We ran RPBE//r2SCAN+rVV10 on the reaction HCl(g) → Cl(surface) + 1/2 H2(g) on Al(111) slab, initially bare, with Cl surface coverage of 10.9 atoms per square nanometre (0.83 nm² surface cell) (remark: r2SCAN+rVV10 missed its lab check; a rebuilt layer, which a real surface needn't reach) and found that its mean ΔE_rxn from zero up to this coverage is -0.97 eV.

We ran HSE06//r2SCAN+rVV10 on the reaction H(surface) + HBr(g) → Br(surface) + H2(g) on Si(100)-(2×1), with one H on each dimer atom, after replacing 0.8 H per nm² by Br (1.18 nm² cell) (remark: r2SCAN+rVV10 missed its lab check on metals) and found that its mean ΔE_rxn from zero up to this coverage is -0.72 eV.

We ran r2SCAN+rVV10 on the reaction OH(surface) + HF(g) → F(surface) + H2O(g) on a-HfO2, initial OH density 6.7 nm⁻², OH → F exchange 3.3 nm⁻² (1.20 nm² surface cell) (remark: not checked against measurements; a rebuilt layer, which a real surface needn't reach; one patch of a glass that a learned potential made) and found that its mean ΔE_rxn from zero up to this coverage is -0.55 eV and its mean reaction energy between 1.7 nm⁻² and this coverage is -0.47 eV.

When the reaction Cl(g) → Cl(surface) on Cu(100) slab, initially bare, with Cl surface coverage of 11.8 atoms per square nanometre (1.01 nm² surface cell) is calculated with rev-vdW-DF2//r2SCAN+rVV10 (remark: r2SCAN+rVV10 missed its lab check; a rebuilt layer, which a real surface needn't reach), the mean ΔE_rxn from zero up to this coverage is -3.01 eV.